Simulation summary

Crystal & Symmetry & System & Theory & Result \\
\hline
BaO & P63/mmc & - & r²SCAN & volume 24.9 Å³/atom \\
Hg6CdSb & I4/mmm & - & r²SCAN & E$_{form}$ 0.04 eV per atom \\
BaAu$_{2}$H$_{2}$ & P$\bar{6}$m2, no. 187 & - & r²SCAN & theoretical bandgap energy 0.00 eV \\
NaHg & Cmmm & - & r²SCAN & energy width ΔE of the transparent range above the lowest plasmon resonance 0.13 eV; bandwidth of hyperbolic dispersion 0.27 eV; CIE 1976 a,b chroma 28; color coordinate L* 79; a* (CIE 1976 L*a*b*) 26; CIE b* 10 \\
SrH$_{2}$ (strontium hydride) & Fm$\bar{3}$m, no. 225 & temperature: 300, carriers: holes, doping: 19 & r²SCAN & AMSET-calculated p-type mobility at 300 K along the axis with the second-highest mobility 1144 cm²/(V s); polar optical phonon (POP) fraction of intrinsic hole scattering at 300 K 99 %; AMSET-calculated mobility at 300 K for a hole concentration of 10¹⁹ cm⁻³ 168 cm²/(V s); electrical conductivity σ computed with AMSET for 10¹⁹ cm⁻³ hole doping at 300 K 268 S/cm; dimensionless figure of merit at 300 K, optimized over hole concentration, for an assumed phonon thermal conductivity 0.27; hole deformation potential 0.1 eV \\
NiGeS & Cc, no. 9 & - & HSE & theoretical smallest direct gap 1.83 eV \\
LaAsTe & Pnma, no. 62 & - & r²SCAN+D4 & density ρ 6.62 g/cm³; ΔE vs. competing phases -52 meV per atom \\
Lu$_{2}$NbRuOs$_{2}$ & P4/mmm, no. 123 & - & r²SCAN & E$_{form}$ -0.43 eV per atom \\